Simulation summary

According to HISS, C interstitial near the nitrided SiO2/4H-SiC interface on the polar faces (0.6 Å into the amorphous SiO2 from interface 2, the C face, (000-1), of 4H-SiC against nitrided SiO2, bonded to 1 N + 1 O + 1 Si at charge +2, bonded to 1 N + 1 O + 2 Si at charge -2) (remark: one site in one model; shallow levels aren't counted; includes a wider rearrangement of the stack) has a stable charge state q at E_F = E_V (4H-SiC) of 0.00 e and a stable charge state at the CBM of 4H-SiC of -1 e.